{"formula": "Ca4Ni3C5", "sg": "C2/m", "xc": "HSE06+SOC", "undoped Seebeck coefficient (300 K) [μV/K]": 0}
{"formula": "monoclinic zirconium oxide", "sg": "P2_1/c, #14", "case": "nearest-neighbor Ca_Zr–N_O pair", "xc": "HSE06", "remark": "shallow levels aren't counted", "lowest stable charge [e]": -3}
{"formula": "Pt2BaSb2", "sg": "C2/m, #12", "xc": "r2SCAN+rVV10", "field gradient Vzz (Pt) [×10²¹ V/m²]": 17.8, "field gradient's asymmetry (Pt)": 0.77}
{"formula": "tetragonal strontium hafnate", "sg": "I4/mcm, #140", "case": "Ni_Hf center", "xc": "r2SCAN with HSE06 band edges", "remark": "further charges may be stable; The perfect crystal gains by a distortion that a defect or a carrier set off in another calculation, so it is probably unstable at 0 K, and these numbers are for the undistorted form", "transition level below conduction band (-2/-3) [eV]": 0.03}
{"formula": "InMg2PN4", "sg": "Pmn2_1, #31", "case": "In_i center, Δμ from equilibrium with the host's decomposition products", "xc": "r2SCAN with HSE06 band edges", "remark": "further charges may be stable", "formation energy with Fermi level at valence band top (charge +3) [eV]": 0.01}
{"formula": "AlIrFeHf", "sg": "F-43m, #216", "xc": "r2SCAN", "electron polaron mass [m_e]": 0.59}
{"formula": "AuAgPd2", "sg": "Imma, #74", "xc": "r2SCAN", "field gradient Vzz (Au) [×10²¹ V/m²]": 5.93, "field gradient's asymmetry (Au)": 0.23, "quadrupole coupling size (Au) [MHz]": 78.5, "highest NQR line (Au) [MHz]": 39.6}
{"formula": "Y3Mg2RhIr2Sn", "sg": "Amm2", "xc": "r2SCAN", "field gradient's asymmetry (Rh)": 0.19}